Simulation summary

compound	method	remark	refractive index (1550 nm)
a-Ge12Te70Se18 (at.%)	r²SCAN with HSE06's shift	a learned potential made the glass	4.302